{"formula": "TiSi", "sg": "Pnma", "case": "P diffusing interstitially, highest-energy transition state of 3D migration, P with 3 Si and 3 Ti neighbors, host Ti off-site", "xc": "DFT (r2SCAN)", "vibrational quantum of P for the lower of two modes orthogonal to the reaction coordinate (rigid host) [meV]": 47, "higher P vibrational frequency ħω normal to the jump path in a rigid host lattice [meV]": 68}
{"formula": "amorphous gallium zinc oxide with an atomic Ga:Zn ratio of 2:1", "case": "O atom (neighbours Ga at 1.83 Å (which has 4 O), Ga at 1.84 Å (4 O), Zn at 1.94 Å (4 O); 2.24 Å from the defect) at an O vacancy holding one H (charge +1; as H on metal; the missing O was bonded to 2 Ga and 1 Zn; nearest metals Ga at 1.6 Å, Zn at 2.4 Å, Ga at 2.4 Å, Ga at 3.1 Å and Ga at 3.1 Å)", "xc": "r2SCAN ΔSCF", "remark": "not checked against measurements; a learned potential made the glass; without the cell's charged background, about 0.2 eV higher per unit of positive charge", "O 1s binding energy relative to the average for oxygen in the defect-free film [eV]": 0.36}
{"formula": "amorphous indium zinc oxide with an atomic In:Zn ratio of 5:1", "case": "O atom (bonded to 2 In and 2 Zn at 2.01 to 2.27 Å), quenched structure 5, no defects", "xc": "LAK on r2SCAN geometries", "remark": "such values missed their lab check; a learned potential made the glass", "¹⁷O quadrupole coupling C_Q (eQV_zz/h) [MHz]": 3.46}
{"formula": "reaction HCOOH* → HCO* + OH* on Ru(0001) precovered with 1.9 chd per nm²", "case": "1.59 nm² cell, chd: 1,3-cyclohexadiene", "xc": "rev-vdW-DF2", "remark": "this method missed its lab check on clean surfaces' barriers; the clean surface's cell may differ in width", "ETS(covered) − ETS(clean), both relative to the gas phase [eV]": 0.04}
{"formula": "Os", "sg": "P6₃/mmc", "case": "vacancy-mediated Pt diffusion, substitutional on the Os site, paired with V_Os", "xc": "RPBE on r2SCAN geometries", "remark": "not checked against measurements", "activation energy for migration within the (001) plane [eV]": 3.02, "upper-bound activation energy for migration in three dimensions [eV]": 3.22, "highest saddle-point energy for solute jumps, relative to the most stable solute–vacancy pair [eV]": 2.34, "solute–vacancy binding energy (positive = attractive) [eV]": 0.40}
{"formula": "the reaction AlH3(N(CH3)3)* → AlH3* + N(CH3)3* on Pt(111)", "xc": "optB88-vdW//rev-vdW-DF2", "remark": "this method puts whole depositions too far uphill", "reaction energy for separately adsorbed reactants and products [eV]": -2.75}
{"formula": "(110) surface of silicon with one H atop every top-layer Si atom", "case": "etch step Cl(g) → Cl (on the site's own Si), with the surface's Si-Si parted (the first reaction of Cl• near the Si-Si chain bond of (*Si)(*SiH)2SiCl), lateral cell area of 1.25 nm²", "xc": "r2SCAN+rVV10", "remark": "this method missed its lab check on barriers; another bond may react more easily; no saddle was found; semilocal DFT tends to lower or remove radicals' barriers", "activation energy from the initial state [eV]": 0.00}
{"formula": "a free-standing (112) film of 8 cation layers cut from tetragonal (P42/nmc) Hf0.5Zr0.5O2", "case": "indexed on a 3.6 × 3.6 × 5.2 Å cell, Hf and Zr in alternate planes, with 1 × (O replaced by NH) on each face per 37 Å² cell", "xc": "r2SCAN+rVV10", "remark": "not checked against measurements; it may have no barrier to the lower form; only metastable", "average bond length of 3-fold coordinated surface O [angstrom]": 2.15, "Bader partial charge averaged over surface oxygen atoms bridging 3 cations [e]": -1.33, "mean OH–cation bond distance for surface OH with 1 cation neighbour [angstrom]": 2.15, "average Bader charge on surface OH species coordinated to 1 metal atom [e]": -0.73}
{"formula": "[Fe(CH₂N₅)(CH₃N₅)(OH)₂(H₂O)₂] in water", "case": "octahedral, sextet, ligand bound by 2 ring N, protonated at ring N; ligand, in any protonation state: 5-aminotetrazolate", "xc": "B3LYP-D4/C-PCM with no outer waters", "O–H distance for the bond involving the most positive hydrogen atom [angstrom]": 0.971, "zero point energy EZP [kJ/mol]": 506.6, "coordination number of the Fe center": 6}
{"formula": "pristine Cu(110)", "case": "ordered monolayer of the phosphonic acid C12H27O3P (R-PO(OH)2 → RPO3H* + ½ H2, R = dodecyl)", "xc": "optB88-vdW on rev-vdW-DF2 geometries", "remark": "not checked against measurements; a thicker slab binds a little more weakly; a small difference, which magnifies errors", "energy change per molecule added on taking the packing density from 3.19 to 3.72 per nm² (negative if energy is released) [eV]": -4.5, "energy change per molecule added on taking the packing density from 3.72 to 4.46 per nm² (negative if energy is released) [eV]": -4.0}
{"formula": "Ti-doped orthorhombic Pbcn Hf₀.₅Zr₀.₅O₂ with 12.5% of cation sites doped", "case": "in-plane lattice fixed to the polar phase's (001) plane at -2% biaxial strain, most stable orientation of this phase, one Hf₁₄Zr₁₄Ti₄O₆₄ special quasirandom structure", "xc": "DFT-PBEsol", "remark": "not checked against measurements", "energy relative to the polar orthorhombic Pca2_1 film [meV per formula unit]": 10.4}
{"formula": "4H-SiC", "sg": "P63mc", "case": "Al on Si's site next to vanadium (V, which isn't a vacancy) on Si's site, in its lowest form at each charge", "xc": "hybrid DFT (HSE06)", "remark": "not checked against measurements", "CTL (0/-1) referenced to the valence band edge, cell volume changed hydrostatically by -1.5% [eV]": 1.599, "CTL (0/-1) referenced to the valence band edge, cell volume changed hydrostatically by +1.5% [eV]": 1.503, "(0/-1) charge transition level above the VBM at -2% biaxial strain in the (001) plane [eV]": 1.589, "(0/-1) charge transition level above the VBM at +2% biaxial strain in the (001) plane [eV]": 1.346, "ε(0/-1) − E_VBM for the lowest-energy orientation under [100] uniaxial stress at -1% strain [eV]": 1.499, "ε(0/-1) − E_VBM for the lowest-energy orientation under [100] uniaxial stress at +1% strain [eV]": 1.492}